[HSE06 hybrid DFT] Zn7S3TeSe3 (Cm) (remark: doubtful: it includes the strain energy of another functional's geometry): energy of mixing from Zn7S3Te4 and Zn7S3Se4 in the Imm2 structure = 5.941 meV/atom